DFT results

Task: estimate the r2SCAN result for rock-salt LiBr in Fm-3m.
Answer: energy above the ground-state hull 7 meV per atom, crystal binding energy relative to isolated atoms 3.19 eV/atom and crystal density 3.50 g/cm^3
Measurements on it find a cohesive energy of 622.48 kJ/mol (standard enthalpy of atomisation at 298 K) and a density of 3.47 g/cm³ (single crystal, 298 K).

Task: estimate the HSE06 + SOC result for electron transport in Zr₃O₃N₂ in Cm.
Answer: maximum S²σ/τ at 300 K 9.9 ×10¹⁰ W/(m K² s), maximum S²σ/τ at 600 K 21 ×10¹⁰ W/(m K² s) and maximum S²σ/τ at 900 K 29 ×10¹⁰ W/(m K² s)

Q: What does r2SCAN give for Mg₃PN in P4/mbm?
A: The formation energy is -0.9 eV/atom.

Q: What does r2SCAN+rVV10 give for FeVSe₂ in P-4m2 (remark: without LO-TO splitting)?
A: The highest Γ-point phonon frequency is 342 cm^-1.